First-principles data

HISS+SOC predicts that the (100) surface of Cu2AlBSe4 [I-4] (10.8 Å film) has an electron affinity (EA) of 5.12 eV.
DFT-PBEsol predicts that the FrAuSe(100) surface [Cmcm] (3.6 Å thick film) has an electron affinity (EA) of 2.40 eV.
DFT-HSE06 predicts that the TiGeN₂O(010) surface [Cc] (12.0 Å thick film) has an electron affinity (EA) of 2.86 eV.
DFT-PBEsol gives the TlHfS₂F(010) surface [P2₁/m] (12.7 Å thick film) an electron affinity (EA) of 4.51 eV.
DFT-r2SCAN gives the CaCu₂GeS₄(100) surface [I4̄2m] (11.6 Å thick film) an electron affinity (EA) of 3.53 eV.
DFT-HSE06 gives a nanosheet of RhTeBr an electron affinity (EA) of 5.07 eV.
DFT-PBEsol gives a nanosheet of WMo₂S₅Te (remark: doubtful) an electron affinity (EA) of 3.58 eV.
TASK gives a nanosheet of TeS₂ [C2] (2 monolayers) an electron affinity (EA) of 3.31 eV.
vdW-DF predicts that a nanosheet of Hf₃Ti₂S₄Se₆ [Cm] (2 monolayers) (remark: doubtful) has an electron affinity (EA) of 5.35 eV.
DFT-PBEsol gives a slab model of the (100) surface of InAl₂P₂As (thickness ≈ 8 Å, indices referred to the ordered cell, Sb substituted for the outermost As) an electron affinity (EA) of 4.25 eV.
DFT-r2SCAN gives the Ga₄BNP₄(010) surface [Cm] (3.6 Å thick film) an electron affinity (EA) of 3.62 eV.
DFT-HSE06 gives the (11-20) surface of Rb2LiIrH6 [P-3m1] (8.9 Å film) an electron affinity (EA) of 1.86 eV.
r2SCAN+rVV10 predicts that a nanosheet of HfSnPtS₆ [P312] (4 monolayers) has an electron affinity (EA) of 5.05 eV.
r2SCAN+D3(BJ) gives the (001) surface of RhAsS [P213] (11.5 Å film) an electron affinity (EA) of 4.75 eV.
WC gives a slab model of the (010) surface of Mg₂BN₂Br (~10 Å thick, outermost B replaced by P) an electron affinity (EA) of 2.82 eV.
rVV10 gives a nanosheet of PdP₂S₆ [C2] (2 monolayers) an electron affinity (EA) of 5.67 eV.
DFT-r2SCAN gives the Ba₂ZnSn(010) surface [P2₁/m] (14.4 Å thick film) an electron affinity (EA) of 2.48 eV.
N12-SX gives the (100) surface of SrTe2 [I4/mcm] (6.9 Å film) an electron affinity (EA) of 3.40 eV.
DFT (LDA) predicts that the Ca₂GaGeAs(010) surface [P2₁/m] (4.1 Å thick film) has an electron affinity (EA) of 2.74 eV.
DFT-r2SCAN gives the (001) surface of low-temperature orthorhombic NaCN [Pmmn] (14.6 Å film) an electron affinity (EA) of 2.54 eV.
DFT-PBEsol predicts that the CaTl₂I₄(100) surface [C2/m] (13.0 Å thick film) (remark: doubtful: the cells may differ in a second way, such as a distortion that only some of them made, so their differences needn't come from the stated change) has an electron affinity (EA) of 3.18 eV.
DFT (LDA) gives the Y₃Sc₂AlN₆(010) surface [C2/m] (14.7 Å thick film) an electron affinity (EA) of 2.97 eV.
r2SCAN+rVV10 gives a nanosheet of LaBrI₂ an electron affinity (EA) of 3.64 eV.
DFT-PBEsol gives the Hf₂RuPdBi₂(010) surface [I4̄2d] (4.5 Å thick film) an electron affinity (EA) of 3.91 eV.